As3B6PSb2 in P3m1, trigonal, arsenic-site bismuth (site 1 of 3), 1 of 12 replaced by PBEsol+D3(BJ) (remark: doubtful: it includes the strain energy of another functional's geometry) → substitution energy 2.05 eV
Al8CoCu4Rh3 in Imm2, orthorhombic by DFT-r2SCAN → formation enthalpy -0.66 eV/atom